| Formula | Symmetry | Theory | Electron effective mass m* [m_e] |
|---|---|---|---|
| monoclinic Li6MnFe2O6 | C2/m | r2SCAN+U | 7.10 |
| monoclinic C10H15NO2S | P21 | r2SCAN+rVV10 | 7.40 |